We ran r²SCAN on an O atom (bonded to 1 In and 2 Ga; 3.24 Å from the defect) at an O vacancy (charge 0; the missing O was bonded to 1 In, 1 Ga and 2 Zn; nearest metals Zn at 1.4 Å, Zn at 1.7 Å, In at 2.3 Å, Ga at 2.7 Å and Ga at 3.1 Å) in amorphous InGaZnO4 (cooled at 3 K/ps) (remark: such values missed their lab check; a learned potential made the glass; includes a lasting rearrangement of the glass) and found that its quadrupole coupling C_Q of ¹⁷O is 3.61 MHz and its field-gradient asymmetry η is 0.88.